Computed values

crystal; symmetry; method; result
Tb2Co2Al; Immm; r2SCAN; "quadrupole coupling size (Al) 7.99 MHz; highest NQR line (Al) 2.18 MHz"
FeGaGe; Fddd; r2SCAN; net magnetic moment 0.0 μB/atom
Br1 Lu1 O1; P4/nmm; r2SCAN+rVV10; bulk modulus 43 GPa
F3 Fe1 H9 N3; P2₁/c; HSE06; theoretical least direct gap 3.98 eV
Ir1 Pt1 Zr6; I4/mmm; r2SCAN; "states at the Fermi level per eV per atom of its element (Zr 4d) 0.81; states at the Fermi level per eV per atom of its element (Ir 5d) 0.30; states at the Fermi level per eV per atom of its element (Pt 5d) 0.24"
Ge1 O6 Sc2 Zn1; R3; r2SCAN + spin-orbit coupling; "valence spin splitting 2 meV; conduction spin splitting 0.00 meV"
Mg2 Ni7; C2/m; r2SCAN; "plasma frequency 4.52 eV; rms Fermi velocity 3.50 ×10⁵ m/s; resistivity times mean free path 10.1 ×10⁻¹⁶ Ω m²; lowest plasma frequency 4.14 eV; highest plasma frequency 4.74 eV; resistivity times mean free path along best axis 8.99 ×10⁻¹⁶ Ω m²"
Mo5 W1; C2/m; r2SCAN; formation energy 0.0 eV/atom
AuIn; Cmcm; r2SCAN; "mean Bader basin volume (Au) 23.5 Å³; mean Bader basin volume (In) 18.6 Å³"
TiRe; Pm-3m; r2SCAN; formation energy -0.4 eV/atom
Ag1 S4 Ta2; P3m1; r2SCAN+rVV10; states at the Fermi level 0.35 per eV per atom
Na2Cu2MnSe4; C2/m; r2SCAN; formation energy -0.7 eV/atom